With PBEsol, we obtain for antiperovskite Co3SnC (space group No. 221) a bulk elastic modulus of 239 GPa.

Calculations on rhombohedral Ti6C (space group No. 148) with r2SCAN yield a bulk elastic modulus of 131 GPa.

Calculations on cubic Ti8Tc3Ni5 (space group No. 221) with r2SCAN yield a bulk elastic modulus of 182 GPa.

With r²SCAN+U, we obtain for tetragonal MnSn2O6 (space group No. 136) a bulk elastic modulus of 216 GPa.

Calculations on BaMnFe4O8 (space group P31c) with r²SCAN+U yield a bulk elastic modulus of 140 GPa.

With r²SCAN+U, we obtain for Mg11CoMo12O48 (space group C2) a bulk elastic modulus of 22 GPa.

With r²SCAN+U+rVV10, we obtain for Cu2FeAlRh2O7 (space group R3m) a bulk elastic modulus of 197 GPa.

With PBEsol, we obtain for cubic PrCd3 (space group No. 225) a bulk elastic modulus of 66 GPa.

With r²SCAN+rVV10, we obtain for tetragonal Cs2TlNiCl6 (space group No. 123) a bulk elastic modulus of 35 GPa.

With r²SCAN+U, we obtain for V3O4 (space group I41md) a bulk elastic modulus of 197 GPa.

With r2SCAN, we obtain for orthorhombic Ba2AgO3 (space group No. 71) a bulk elastic modulus of 86 GPa.

With r²SCAN+rVV10, we obtain for cubic FeNbTe (space group No. 216) a bulk elastic modulus of 165 GPa.